Calculated properties

Compound & Space group & Case & observed & Method & Result \\
\hline
GePtSiTi & Pmc2$_{1}$ & biaxial ε$_{∥}$ = +4.5%, (001) plane & - & r2SCAN meta-GGA & unit-cell edge length a 3.530 angstrom; lattice parameter b 6.767 angstrom; length of lattice vector c 5.616 angstrom; mass density 8.508 g/cm³; mean nearest-neighbour distance 2.510 angstrom; shortest bond length from Pt to its first coordination sphere 2.420 angstrom \\
Ge$_{2}$Se$_{3}$Sn$_{4}$Te$_{3}$ & P2/m & pressurized to 4 GPa & - & r2SCAN meta-GGA & unit-cell edge length a 7.261 angstrom; lattice parameter b 4.189 angstrom; length of lattice vector c 10.33 angstrom; mass density 6.555 g/cm³; mean nearest-neighbour distance 2.943 angstrom \\
SnMoS4 & P-6m2 & +1.5% uniaxial strain along [0001] & - & PBE+D3(BJ) & unit-cell edge length a 3.365 angstrom; length of lattice vector c 12.06 angstrom; mass density 4.814 g/cm³; mean nearest-neighbour distance 2.501 angstrom; shortest bond length from Mo to its first coordination sphere 2.456 angstrom; maximum first-shell Mo–neighbour separation r$_{max}$ 2.456 angstrom \\
O$_{5}$Ta$_{2}$ & Pbam & biaxial ε$_{∥}$ = -3%, (001) plane & unstrained O5Ta2 (phase not stated): density = 8.2 g/cm³ (given as specific gravity) & DFT (PBEsol) & unit-cell edge length a 5.532 angstrom; lattice parameter b 11.60 angstrom; length of lattice vector c 3.547 angstrom; mass density 6.448 g/cm³; mean nearest-neighbour distance 1.860 angstrom; shortest bond length from O to its first coordination sphere 1.816 angstrom \\